DFT results

Q: What does PBEsol give for Ni2ErSi2 (I4/mmm)?
A: The net spin moment is 0.53 Bohr magnetons per atom.

Q: What does PBEsol give for matlockite-type samarium oxide chloride (+1.6% biaxial strain in the (110) plane, other dimensions held)?
A: The net spin moment is 1.67 Bohr magnetons per atom.